According to HSE06, an O vacancy occupied by a single H atom in amorphous In2O3, 150-atom cells (mean over 3 sites with 3 In around the site, Fermi level at the conduction band minimum, against ½O2 and ½H2) (remark: a learned potential made the glass; not checked against measurements) has an E_f (q = +1) of 2.27 eV.
At the rev-vdW-DF2 level, IrCp(CO) adsorbed on Ir(100) (remark: this method missed its lab check; an adsorbate's ring lies on the surface, and has nearly left its metal) shows a formation energy w.r.t. Ir(s) + CH4(g) + H2O(g) + H2(g) of 4.71 eV.
At the HISS level, a near-interface Si vacancy, HfO2/SiO2 on (001) Si0.75Ge0.25 strained to the Si lattice (3.1 Å into the Si0.75Ge0.25 from interface 4, the lower (001) face of Si0.75Ge0.25 against SiO2, at a site bonded to 2 Ge + 2 Si, Fermi level at the VBM of Si0.75Ge0.25, against Si) (remark: one site in one model; not converged with the cell's size; not checked against measurements) shows an E_f (q = -1) of 4.75 eV and an E_f (q = -2) of 5.79 eV.
According to r2SCAN, H at an interstitial site in amorphous Sn-Zn oxide (Sn:Zn = 1:1 at. ratio) (average over sites, Fermi energy at the conduction band bottom, with respect to ½H2) (remark: a learned potential made the glass; not checked against measurements) has an E_f (q = +1) of -1.06 eV and a formation energy in charge state -1 (hydride configurations only for charge -1) of 1.37 eV.
At the r2SCAN+rVV10//rev-vdW-DF2 level, SiH3 adsorbed on Ni-terminated δ-Ni2Si(100) (axes b < a < c) precovered with 22.9 Ni per nm² (1.05 nm² cell) (remark: the same calculation in rev-vdW-DF2 missed its lab check on clean surfaces; may include the slab's own magnetism) shows an E_f (vs. SiH4(g), H2(g)) of -2.34 eV and an adsorption energy relative to that on the clean surface (positive = destabilized) of -0.15 eV.
At the RPBE//rev-vdW-DF2 level, CHCCHCHCC adsorbed on Rh(100) (remark: the same calculation in rev-vdW-DF2 missed its lab check) shows an E_f (vs. CH4(g), H2(g)) of 7.54 eV.
According to RPBE//rev-vdW-DF2, WF adsorbed on the F-precovered (9.6 nm⁻²), Si-terminated (112) surface of tetragonal WSi2 (1.24 nm² surface supercell) (remark: the same calculation in rev-vdW-DF2 missed its lab check on clean surfaces; the surface itself rearranges; may include a further rebuilding of the surface) has a formation energy relative to W(s), HF(g) and H2(g) of 0.38 eV and an adsorption energy relative to that on the clean surface (positive = destabilized) of 1.21 eV.
According to r2SCAN, V_P near the Al2O3/InP(001) interface with In termination (2.0 Å into the InP from interface 1, the upper cation-terminated (001) face of InP against Al2O3, at a site bonded to 4 In, Fermi level at the VBM of InP, against black P) (remark: one site in one model; includes a wider rearrangement of the stack; not checked against measurements) has an E_f (q = +1) of 1.02 eV.
At the HSE06 level, an O vacancy near the interface of SiO2 with the polar basal-plane faces of 4H-SiC, model 3 (5.3 Å into the amorphous SiO2 from interface 1, the Si face, (0001), of 4H-SiC against SiO2, at a site bonded to 2 Si, Fermi level at the VBM of 4H-SiC, against O2 molecules) (remark: one site in one model; not converged with the cell's size; not checked against measurements) shows an E_f (q = +2) of 3.82 eV.
According to HISS, a germanium vacancy close to the interface between SiO2 and Si0.5Ge0.5(001) strained to the Si lattice constant (9.1 Å into Si0.5Ge0.5 from interface 2, 2 Ge/2 Si-bonded site, EF at VBM(Si0.5Ge0.5), Ge reservoir) (remark: one site in one model; not checked against measurements) has an E_f (q = +1) of 4.18 eV, an E_f (q = 0) of 4.10 eV, an E_f (q = -3) of 6.50 eV and an E_f (q = -4) of 8.14 eV.
According to RPBE//rev-vdW-DF2, atomic H adsorbed on Si-terminated MnP-type RhSi(011) (axes b < a < c) precovered with 15.2 H per nm² (1.58 nm² cell) (remark: the same calculation in rev-vdW-DF2 missed its lab check on clean surfaces) has a H2(g)-referenced formation energy of 0.16 eV and an adsorption energy relative to that on the clean surface (positive = destabilized) of 0.38 eV.
According to rev-vdW-DF2, acac adsorbed on Al-terminated Ni2Al3(10-11) (acac: acetylacetonate) (remark: this method missed its lab check) has an E_f [CH4(g)/H2O(g)/H2(g) reference] of 2.10 eV.
According to RPBE//rev-vdW-DF2, Ru(dmbd)(CO) adsorbed on Al/Ru-terminated RuAl(110) (dmbd: 2,3-dimethylbutadiene) (remark: the same calculation in rev-vdW-DF2 missed its lab check) has a formation energy w.r.t. Ru(s) + CH4(g) + H2O(g) + H2(g) of 7.82 eV.
According to RPBE//rev-vdW-DF2, SiH3 adsorbed on Ru(0001) with an Cl precoverage of 6.9 nm⁻² (1.02 nm² surface supercell) (remark: the same calculation in rev-vdW-DF2 missed its lab check on clean surfaces) has an E_f (vs. SiH4(g), H2(g)) of -0.16 eV and an adsorption energy relative to that on the clean surface (positive = destabilized) of 1.80 eV.
According to r2SCAN, near-interfacial N_i defect in a SiO2/Si3N4 stack (on the a-SiO2 side, 1.2 Å from interface 1, bonds: 1 N at charge +3, 3 Si at charge -3, Fermi level at the valence band maximum of a-Si3N4, chemical potential from N2 molecules) (remark: one site in one model; its rebonding leaves an atom further out short of a bond; not converged with the cell's size; not checked against measurements) has an E_f (q = +2) of 2.92 eV.
At the r2SCAN+rVV10//rev-vdW-DF2 level, CH3C(O)CHCHCHCH(ads) on Pt(111) (remark: the same calculation in rev-vdW-DF2 missed its lab check) shows an E_f [CH4(g)/H2O(g)/H2(g) reference] of 5.70 eV.